First-principles data

Formula  Symmetry  Case  Method  Theoretical band gap E<sub>g</sub> [eV]  measured
Ta2AlC MAX phase  P63/mmc  (11-20) surface, 7.7 Å film  PBEsol  0.00  bulk Ta2AlC (211 MAX phase, P63/mmc): band gap 0 eV (a metal, no gap)
Ni<sub>2</sub>PdP (0 0 1)  #63  6.5 Å thick  PBEsol  0.00  -
Sr2Ag2In  C2/c  (100) surface, 5.1 Å film  HSE06  0.00  -
MnCoS2  P-4m2  sheet, 2 layers  PBEsol+DMFT  0.00  -
InPtY<sub>2</sub> (1 1 0)  #123  10.0 Å thick  HISS  0.00  -
WTa<sub>2</sub>Zr<sub>2</sub>C<sub>5</sub> (1 0 0)  #12  13.8 Å thick  HSE06  0.00  -
Sn<sub>3</sub>Ba<sub>8</sub>GeP<sub>8</sub>  #1  -  HSE06  0.88  -
BiIrTe (0 0 1)  #198  13.0 Å thick  HSE12  0.78  -
GeBiGaTe4  C2/m  sheet, 2 layers  LDA  0.23  -
Al<sub>5</sub>Ni<sub>3</sub>Pt<sub>2</sub> (1 0 1)  #123  8.7 Å thick  HSE06  0.00  -
zinc tin trioxide  #160  nanosheet, thickness of 2 layers  HSE06+D3(BJ)  0.27  ZnSnO3 (phase not stated): band gap 3.5 eV (1e+20 carriers per cm³)
AuNa<sub>3</sub>O<sub>2</sub> (1 0 0)  #136  4.8 Å thick  PBEsol  1.55  -
Ti<sub>4</sub>N<sub>3</sub> (1 0 0)  #139  10.4 Å thick  HSE06  0.00  -
CaRb<sub>2</sub>H<sub>4</sub>  #139  -  GW (G0W0 from HSE06)  6.30  -
Mo5Ag  P2/m  -  r2SCAN  0.00  -
Au3Ag8  -  (100) film, about 9 Å thick ({510} on the underlying cubic axes), with Pd for the outermost Ag  LDA  0.00  -